formula & system & method & remark & initial-state Zr 3d binding-energy shift from the perfect crystal (one atom 2.6 Å from the defect's centre) [eV] & initial-state Zr 3d binding-energy shift from the perfect crystal (one atom 2.7 Å from the defect's centre) [eV] & initial-state Zr 3d binding-energy shift from the perfect crystal (one atom 3.0 Å from the defect's centre) [eV] & initial-state Zr 3d binding-energy shift from the perfect crystal (one atom 5.3 Å from the defect's centre) [eV] \\
\hline
baddeleyite (O2Zr) & Ta–C defect pair (Ta(Zr)–C(O)), charge state -1, at the O site coordinated by 4 Zr at 2.15–2.27 Å & DFT-r2SCAN & such values missed their lab check, which had only other elements & -0.73 & -0.69 & -0.55 & -0.24 \\